DFT results

Task: estimate the MACE-MPA-0 (machine-learned potential) result for Al2B4P5N [C222, orthorhombic].
Answer: bulk modulus B 119 GPa

Q: What does PET-OMat-S (machine-learned potential) give for TaNbTe8 [P422]?
A: The bulk modulus B is 28 GPa.

Task: estimate the PET-MAD-S 1.6 (machine-learned potential) result for Al6P3SbAs2 [Pm, monoclinic].
Answer: bulk modulus B 69 GPa

Task: estimate the LDA result for MgZnO2 [Cmmm].
Answer: bulk modulus B 130 GPa

Q: What does PET-OMAD-S (machine-learned potential) give for Ta2VNb3C6 [C2/m]?
A: The bulk modulus B is 286 GPa.

Q: What does PBEsol give for MgSnPbBr6 [P312]?
A: The bulk modulus B is 33 GPa.

Task: estimate the MACE-MPA-0 (machine-learned potential) result for Zr2TiSiO8 [I-4m2].
Answer: bulk modulus B 194 GPa

Task: estimate the MACE-MPA-0 (machine-learned potential) result for CoCuAl2 [Cmme, orthorhombic].
Answer: bulk modulus B 153 GPa

Task: estimate the MACE-MPA-0 (machine-learned potential) result for K2Li8TaNbO10 [P1].
Answer: bulk modulus B 64 GPa

Task: estimate the PET-OMat-S (machine-learned potential) result for CoCuAl [I4mm, tetragonal].
Answer: bulk modulus B 152 GPa

Task: estimate the LDA result for TlGaGe2Te2 [R3m, rhombohedral].
Answer: bulk modulus B 33 GPa

Q: What does r2SCAN+D3(BJ)-ATM give for BaLiAgGeSe4 [I-4]?
A: The bulk modulus B is 40 GPa.

Q: What does PBE give for LiCd3 [Pm-3m, cubic]?
A: The bulk modulus B is 39 GPa.

Q: What does SevenNet-l3i5 (machine-learned potential) give for MgCdZnO3 [P3m1, trigonal]?
A: The bulk modulus B is 149 GPa.

Q: What does SevenNet-l3i5 (machine-learned potential) give for Mg2CdZn3O6 [Cm, monoclinic]?
A: The bulk modulus B is 116 GPa.

Q: What does MACE-MPA-0 (machine-learned potential) give for ordered CdSe0.75S0.25 [Pm-3m, cubic]?
A: The bulk modulus B is 61 GPa.

Task: estimate the SevenNet-0 (machine-learned potential) result for Ni2O3 [R-3c, rhombohedral].
Answer: bulk modulus B 132 GPa

Task: estimate the PET-MAD-S 1.6 (machine-learned potential) result for Nb12Al2GaSn [Fm-3, cubic].
Answer: bulk modulus B 132 GPa

Q: What does PBE+D3 give for NaLiS [F-43m, cubic]?
A: The bulk modulus B is 35 GPa.

Task: estimate the PET-OMat-S (machine-learned potential) result for Ga2Al2P3Cl3 [C2, monoclinic].
Answer: bulk modulus B 54 GPa

Task: estimate the SevenNet-l3i5 (machine-learned potential) result for Hf2RuNi [Fm-3m, cubic].
Answer: bulk modulus B 179 GPa

Task: estimate the MACE-MPA-0 (machine-learned potential) result for ZrTi3Cr2N6 [P2/m, monoclinic].
Answer: bulk modulus B 229 GPa

Task: estimate the rigid-ion Morse (force field) result for Sc4ZrTi2O12 [R-3, rhombohedral].
Answer: bulk modulus B 219 GPa

Q: What does PET-OMat-S (machine-learned potential) give for RhCo2 [P-3m1, trigonal]?
A: The bulk modulus B is 188 GPa.